First-principles data

HSE06 predicts that ZnIn$_2$O$_4$ in Pnma, no. 62 has an electronic permittivity of 4.01, a refractive index of 2.00, a birefringence of 0.029, a reflectance below the gap of 0.112 and an electronic polarisability of 10.8 Å³ per formula unit.